Calculated properties

monoclinic CuAlSSe in Cc, monoclinic by r²SCAN -> volume per atom 19.9 Å³/atom
normal spinel Mg2TiO4, at 5 GPa by PET-OMAD-S (machine-learned potential) -> volume per atom 10.2 Å³/atom